Cr2Ni (space group Fd-3m), on the lattice of Cr2Ir | AM05 | electronic density of states near the Fermi level (within about 0.2 eV): 1.061 states/eV per atom | largest local spin magnetic moment μ_spin: 0.000 Bohr magnetons
Zr2NbRh (space group P4/mmm) | r²SCAN | cell volume per atom: 18.9 Å³ per atom
orthorhombic Si₃C (space group Pmn2₁), (100) biaxial strain, ε = -1.5% | MS-B86bl | electronic density of states near the Fermi level (within about 0.2 eV): 0.051 states/eV per atom | E_strain: 7.410 meV per atom | average of the two in-plane principal stresses (tension taken as positive): -5.342 GPa
alpha-As₂Te₃ (space group C2/m), ε_[001] = -4.5%, uniaxial | r²SCAN+D3(BJ) | calculated minimum direct energy gap: 0.585 eV [experiment: unstrained As2Te3 (monoclinic, C2/m): band gap 1.0 eV (0 K)]
CdZn2S3 (space group P3m1), +2.4% biaxial strain in the (11-20) plane, other dimensions held | PBEsol | hole effective mass mh* harmonically averaged over directions: 0.380 m₀ | E_strain: 11.16 meV per atom | average of the two in-plane principal stresses (tension taken as positive): 3.644 GPa
Ga5P2As2Sb (space group Imm2) | PBEsol | K0: 70 GPa
monoclinic Bi₄AuAg₃Ca₂Ba₂ (space group Cm) | PET-OMat-S (machine-learned potential) | cell volume per atom: 30.6 Å³ per atom
orthorhombic PtGe₂ (space group Pnnm) | PBEsol | electronic density of states near the Fermi level (within about 0.2 eV): 0.360 states/eV per atom | isotropically averaged Drude plasma energy: 4.317 eV | bulk resistivity × MFP, directional mean: 17.09 10⁻¹⁶ Ω m²
tetragonal PdLaGe₂Si (space group I4mm), (100) biaxial strain, ε = -1% | HISS | electronic density of states near the Fermi level (within about 0.2 eV): 0.202 states/eV per atom | E_strain: 2.381 meV per atom | average of the two in-plane principal stresses (tension taken as positive): -2.050 GPa
rhombohedral ZnMgCsBO₃Br₂ (space group R3) | PBEsol | electron band mass: 0.44 m₀
orthorhombic Sr₅BaSi₂O₁₀ (space group Fmm2), (001) plane strained biaxially by -3.6%, remaining dimensions unchanged | PBEsol | frequency of the lowest Γ-point optical mode (negative values denote imaginary frequencies): 57.83 cm^-1 | mean high-frequency relative permittivity: 3.684 | long-wavelength refractive index n∞ averaged over polarisation directions: 1.919
rhombohedral Au₃La₃SbP₂H₃ (space group R3), lattice fixed to that of La₃Au₃SbAs₂H₃ | PBEsol | frequency of the lowest Γ-point optical mode (negative values denote imaginary frequencies): 50.92 cm^-1